DFT results

Hf3CN2 (space group C2/m), substitutional Cl on the C site, 1 in 5 by PBEsol → substitution energy E_sub 3.01 eV